Within DFT (PBE), rhombohedral Al1 Ga3 Sb4 (R3m) (uniaxial strain ∥ [0001]: -1%) is found to have a unit cell dimension a of 4.412 Å, a cell parameter along the c axis of 42.55 Å, a D_calc of 5.022 g/cm³, an average nearest-neighbor distance ⟨dNN⟩ of 2.679 Å, a smallest first-neighbour distance of aluminum of 2.685 Å and a longest center-to-vertex distance in the Al coordination polyhedron of 2.691 Å.
In the lab, Hf1 O2 (phase not stated) shows a formation enthalpy of -1140 kJ/mol (293 K). tetragonal Hf1 O2 (P42/nmc) was studied in revPBE, where its ΔEf equals -3.33 eV/atom.
Within PET-OMat-S (machine-learned potential), orthorhombic Ag5 In3 Sn4 (Pmm2) is found to have a volume of 23.0 Å³ per atom.
Within DFT (PBE), rhombohedral Ga1 In3 O6 (R3) ((0001)-plane biaxial strain: -3%, cell clamped out of plane) (remark: doubtful) is found to have a strain energy of 32.19 meV atom⁻¹.